Within PBEsol, SnSiGe2 (P63mc) ((0001)-plane biaxial strain: +1.6%) is found to have a density of states within about 0.2 eV of the Fermi level of 0.042 states/eV per atom, an energy relative to the unstrained cell of 5.497 meV/atom and a mean in-plane stress, positive in tension of 2.249 GPa. β-quartz SiO2 ((11-20) biaxial strain, ε_∥ = -3.6%, ε_⊥ = 0) was studied in PBEsol (remark: doubtful), where its hole mass (harmonic mean over directions) equals 2.344 m_e. Within PBE+D3(BJ), V2SSe3 (P3m1) is found to have a lattice constant a of 3.255 Å, a lattice constant c of 12.12 Å, a density of 5.535 g/cm³, a mean distance to the nearest neighbour of 2.435 Å, a shortest distance from V to its first shell of neighbours of 2.348 Å and a longest distance from V to its first shell of neighbours of 2.498 Å. Nb2O5 (Pbam) (+0.5% strain applied along the [010] axis) was studied in r²SCAN (remark: without LO-TO splitting), where its top optical phonon equals 988 cm⁻¹. As measured, unstrained Nb2O5 (H, P2/m) has a highest zone-centre phonon of 995 cm⁻¹ (298 K). Zn4Te3Se (P-43m) was studied in PET-OMAD-S (machine-learned potential), where its energy of formation equals -0.46 eV per atom. Within PBE, SnTiSr2O6 (I4/m) is found to have a theoretical smallest direct gap of 2.830 eV. Within LDA, TiSnPb2O6 (Pmm2) ((001) biaxial strain, ε_∥ = +1.6%, ε_⊥ = 0) (remark: doubtful) is found to have a hole mass (harmonic mean over directions) of 0.689 m_e. Within PBEsol, GaBaLiP2 (I-4m2) is found to have a mean electron mass of 0.28 electron masses.